gaseous Co(Me-amd)2, Me-amd: N,N'-dimethylacetamidinato; PBE0-D3(BJ) (remark: a ground state's spin is unsure); energy of the doublet relative to the quartet 25.1 kJ/mol